Computed values

Calculations on the gas-phase dissociation TaCl2(OEt)⁺ → TaCl2 + OEt⁺ (rearranged) with ωB97M-V//ωB97X-D3(BJ) (remark: not checked against measurements; a ground state's spin is unsure) yield a D(0 K) of 4.54 eV.

Calculations on the gas-phase dissociation TaCl4(dmae)⁻ → TaCl3(dmae)⁻ + Cl (dmae: 2-dimethylaminoethoxo) with ωB97M-V//ωB97X-D3(BJ) (remark: not checked against measurements) yield a D(0 K) of 4.84 eV.

With ωB97M-V//ωB97X-D3(BJ), we obtain for the gas-phase dissociation Mo(NtBu)2(NH2)2⁺ → Mo(NtBu)2(NH2) + NH2⁺ (remark: not checked against measurements) a D(0 K) of 7.18 eV.

Calculations on the fragmentation of gas-phase YO(OH)⁺ to OH⁺ and neutral YO with ωB97M-V//ωB97X-D3(BJ) (remark: not checked against measurements) yield a D(0 K) of 9.66 eV.

Calculations on the gas-phase dissociation Ta(NtBu)(NEt2)3⁻ → Ta(NEt2)3⁻ + NtBu with ωB97M-V//ωB97X-D3(BJ) (remark: not checked against measurements; the double hybrid and the other functionals disagree; the ion is at best metastable) yield a D(0 K) of 6.05 eV.

Calculations on the gas-phase dissociation InMe2(AsH3)⁺ → InMe(AsH3)⁺ + CH3 with ωB97M-V//ωB97X-D3(BJ) (remark: not checked against measurements) yield a D(0 K) of 2.80 eV.

Calculations on the fragmentation of gaseous CH3CHF2⁺ to CH3CF2⁺ and a neutral H atom (parent molecule: 1,1-difluoroethane) with ωB97M-V//ωB97X-D3(BJ) (remark: not checked against measurements) yield a D(0 K) of 0.35 eV.

With ωB97M-V//ωB97X-D3(BJ), we obtain for the gas-phase dissociation Mo(iPrCp)H⁻ → Mo(iPrCp)⁻ + H (remark: not checked against measurements; a ground state's spin is unsure) a D(0 K) of 3.06 eV.

With ωB97M-V//ωB97X-D3(BJ), we obtain for the fragmentation of gas-phase Ta(NH2)2⁺ to NH2⁺ and neutral Ta(NH2) (remark: not checked against measurements; a ground state's spin is unsure) a D(0 K) of 8.99 eV.

Calculations on the gas-phase dissociation Au(PMe3)⁺ → Au + PMe3⁺ with ωB97M-V//ωB97X-D3(BJ) (remark: not checked against measurements) yield a D(0 K) of 3.49 eV.

With ωB97M-V//ωB97X-D3(BJ), we obtain for the gas-phase dissociation SiMe3(OCH2CF3)⁺ → SiMe3⁺ + OCH2CF3 (remark: not checked against measurements) a D(0 K) of 1.85 eV.

Calculations on the gas-phase dissociation In(allyl)Me⁻ → InMe⁻ + allyl with ωB97M-V//ωB97X-D3(BJ) (remark: not checked against measurements; a structure keeps a stray imaginary mode) yield a D(0 K) of 2.02 eV.

Calculations on the gas-phase dissociation GaF⁺ → Ga + F⁺ with ωB97M-V//ωB97X-D3(BJ) (remark: not checked against measurements) yield a D(0 K) of 12.77 eV.

With ωB97M-V//ωB97X-D3(BJ), we obtain for the gas-phase dissociation GeF4(NMe3)⁻ → GeF3(NMe3)⁻ (as loosely held pieces) + F (remark: not checked against measurements) a D(0 K) of 2.85 eV.

Calculations on the gas-phase dissociation ZnEt2(SMe2)⁺ → ZnEt2 + Me2S⁺ with ωB97M-V//ωB97X-D3(BJ) (remark: not checked against measurements) yield a D(0 K) of 1.63 eV.

Calculations on the gas-phase dissociation SiEt(NMe2)3⁺ → SiEt(NMe2)2⁺ + NMe2 with ωB97M-V//ωB97X-D3(BJ) (remark: not checked against measurements) yield a D(0 K) of 1.98 eV.